According to B2GP-PLYP-D3(BJ)//ωB97X-D3(BJ), gas-phase SiH$_{3}$⁺ formation via e⁻ + Y(SiH$_{3}$)$_{3}$ → Y(SiH$_{3}$)$_{2}$ + SiH$_{3}$⁺ + 2e⁻ (remark: not checked against measurements) has a thermochemical onset at 0 K of 10.36 eV.

At the B2GP-PLYP-D3(BJ)//ωB97X-D3(BJ) level, the gas-phase dissociative electron attachment e⁻ + V(NEtMe)4 → V(NEtMe)3 + NEtMe⁻ (remark: not checked against measurements) shows a thermochemical onset at 0 K of 2.70 eV.

According to CCSD(T)//ωB97X-D3(BJ), electron-impact dissociative attachment of GaFCl$_{2}$ gas forming GaCl$_{2}$ and F⁻ (remark: not checked against measurements) has a thermochemical onset at 0 K of 1.94 eV.

According to B2GP-PLYP-D3(BJ)//ωB97X-D3(BJ), the gas-phase dissociative ionization e⁻ + Mo(CO)5(PMe3) → Mo(CO)5 + PMe3⁺ + 2 e⁻ (remark: not checked against measurements) has a thermochemical onset at 0 K of 9.94 eV.

At the PBE0-D3(BJ)//ωB97X-D3(BJ) level, the gas-phase dissociative ionization e⁻ + Si(OMe)3(OiPr) → Si(OMe)3⁺ + OiPr + 2 e⁻ (remark: not checked against measurements) shows a thermochemical onset at 0 K of 11.29 eV.

According to PBE0-D3(BJ)//ωB97X-D3(BJ), the gas-phase ion-pair formation e⁻ + GeCl2(thf) → GeCl(thf)⁺ + Cl⁻ + e⁻ (thf: tetrahydrofuran) (remark: not checked against measurements) has a thermochemical onset at 0 K of 6.54 eV.

At the ωB97M-V//ωB97X-D3(BJ) level, the gas-phase ion-pair formation e⁻ + MnCpF → MnF⁺ + Cp⁻ + e⁻ (remark: not checked against measurements) shows a thermochemical onset at 0 K of 9.49 eV.

According to r2SCAN-D4//ωB97X-D3(BJ), the gas-phase DEA pathway of GeF(NH$_{2}$) with GeF⁻ as the ionic fragment and NH$_{2}$ as the neutral fragment (remark: not checked against measurements) has a thermochemical onset at 0 K of 2.65 eV.

According to ωB97M-V//ωB97X-D3(BJ), the gas-phase dissociative electron attachment e⁻ + Hf(NMe2)2 → Hf(NMe2) + NMe2⁻ (remark: not checked against measurements) has a thermochemical onset at 0 K of 3.42 eV.

At the B2GP-PLYP-D3(BJ)//ωB97X-D3(BJ) level, the gas-phase DEA pathway of Ni(C$_{2}$H$_{4}$)(CO)$_{2}$ with Ni(CO)$_{2}$⁻ as the ionic fragment and C$_{2}$H$_{4}$ as the neutral fragment (remark: not checked against measurements; the double hybrid and the other functionals disagree; spin-contaminated) shows a thermochemical onset at 0 K of 2.86 eV.

According to ωB97M-V//ωB97X-D3(BJ), the gas-phase dissociative electron attachment e⁻ + SnF4(NMe3) → SnF3(NMe3) + F⁻ (remark: not checked against measurements) has a thermochemical onset at 0 K of 1.45 eV.

According to ωB97M-V//ωB97X-D3(BJ), the gas-phase dissociative electron attachment e⁻ + RhCp → Rh⁻ + Cp (remark: not checked against measurements; an atom's spin-orbit lowering may be too small) has a thermochemical onset at 0 K of 2.29 eV.

At the ωB97M-V//ωB97X-D3(BJ) level, the gas-phase dissociative electron attachment e⁻ + MoF5Cl → MoF4Cl + F⁻ (remark: not checked against measurements) shows a thermochemical onset at 0 K of -0.13 eV.

At the ωB97M-V//ωB97X-D3(BJ) level, the gas-phase DEA pathway of AlBr$_{3}$(CO) with AlBr$_{3}$⁻ as the ionic fragment and CO as the neutral fragment (remark: not checked against measurements) shows a thermochemical onset at 0 K of -1.01 eV.

According to ωB97M-V//ωB97X-D3(BJ), the gas-phase dissociative electron attachment e⁻ + Sn(NHMe)(NEtMe) → Sn(NEtMe) + NHMe⁻ (remark: not checked against measurements) has a thermochemical onset at 0 K of 2.50 eV.

At the r2SCAN-D4//ωB97X-D3(BJ) level, e + TiCl(OH)$_{2}$ → OH + TiCl(OH)+ + 2e (dissociative ionization, gas phase) (remark: not checked against measurements) shows a thermochemical onset at 0 K of 12.43 eV.

According to PBE0-D3(BJ)//ωB97X-D3(BJ), the gas-phase dissociative ionization e⁻ + TaF5(OMe2) → TaF5⁺ + Me2O + 2 e⁻ (remark: not checked against measurements) has a thermochemical onset at 0 K of 14.27 eV.

According to B2GP-PLYP-D3(BJ)//ωB97X-D3(BJ), the Cl-loss channel forming Mn(CO)⁻ in DEA to gaseous MnCl(CO) (remark: not checked against measurements; spin-contaminated) has a thermochemical onset at 0 K of 3.69 eV.

According to B2GP-PLYP-D3(BJ)//ωB97X-D3(BJ), the gas-phase dissociative ionization e⁻ + AlEtCl → AlCl + C2H5⁺ + 2 e⁻ (remark: not checked against measurements) has a thermochemical onset at 0 K of 9.31 eV.

According to CCSD(T)//ωB97X-D3(BJ), O⁻ formation from gas-phase InO by electron attachment with loss of atomic In (remark: not checked against measurements) has a thermochemical onset at 0 K of 1.90 eV.

At the ωB97M-V//ωB97X-D3(BJ) level, the Cl-loss channel forming GaH$_{2}$⁻ in DEA to gaseous GaH$_{2}$Cl (remark: not checked against measurements) shows a thermochemical onset at 0 K of 3.37 eV.

According to ωB97M-V//ωB97X-D3(BJ), the gas-phase ion-pair formation e⁻ + MoCl2Br2 → MoClBr2⁺ + Cl⁻ + e⁻ (remark: not checked against measurements) has a thermochemical onset at 0 K of 8.66 eV.

According to CCSD(T)//ωB97X-D3(BJ), electron-impact dissociative attachment of ClO$_{2}$F gas forming ClOF and O⁻ (remark: not checked against measurements) has a thermochemical onset at 0 K of 1.60 eV.

At the PBE0-D3(BJ)//ωB97X-D3(BJ) level, the gas-phase dissociative electron attachment e⁻ + HfCl3(OEt) → HfCl3 + OEt⁻ (remark: not checked against measurements) shows a thermochemical onset at 0 K of 3.72 eV.